First-principles data

formula; space group; case; functional; remark; result
ScHfCN; No. 160; -; r²SCAN; -; "density 8.57 g/cm³; energy above competing phases 100 meV/atom; cohesive energy 7.23 eV/atom; states at Fermi level 0.08 per eV per atom"
Ni2PdTe4; No. 227; -; PBEsol; -; "shear modulus 23 GPa; Young's modulus 63 GPa"
CaSnO3; Pnma; interstitial F; the study of a defect (r²SCAN, against HSE06's band edges); -; "defect's formation energy in mid-gap, under the growth that favours it 3.41 eV; mid-gap cost of interstitial F from its element -0.06 eV"
MgCoAl4; No. 63; (112) surface plane; r²SCAN; -; surface energy 1.23 J/m²
NOClF4; No. 108; -; HSE06; -; calculated band gap 3.92 eV
VNi47Ge16; I4/mmm; -; r²SCAN; -; "density 9.29 g/cm³; energy above competing phases 10 meV/atom; cohesive energy 4.70 eV/atom; states at Fermi level 0.45 per eV per atom"
ZrCoP; Pnma; -; PBEsol; -; volume 13.5 Å³ per atom
AgZnInSe3; No. 8; -; r²SCANh; -; "calculated least direct gap 0.97 eV; density 5.57 g/cm³; energy above competing phases 19 meV/atom"
Ba5Tl2I2; No. 64; -; r²SCAN+rVV10; -; bulk modulus 20 GPa
Sr2Pt4SiAs2; No. 119; (001) surface plane, sites: 1; RPA, on RPBE's structures; -; "adsorption energy of H in the RPA 0.00 eV; adsorption energy of CO in the RPA -0.55 eV; adsorption energy of H less that of CO in the RPA 0.55 eV"
Ca4FeZr4Ge7O28; No. 1; -; r²SCAN; -; bulk modulus 116 GPa
Ca7LaF16; No. 225; (211) surface plane; r²SCAN; may be polar; surface energy 0.61 J/m²
ZnBe3O4; I-42m; interstitial P; r²SCAN; -; "binding energy of one added P atom -7.77 eV; volume that one added P atom takes up 20.7 Å³; change of the cell's net moment with one P atom added 1 μB"
SrBi2O4; No. 12; -; r²SCAN+rVV10; -; formation energy -1.90 eV per atom
TcSi; P213; -; HSE06; -; calculated band gap 0.00 eV
PbY4N3; No. 194; -; r²SCAN; -; magnetic moment 0.00 μB per atom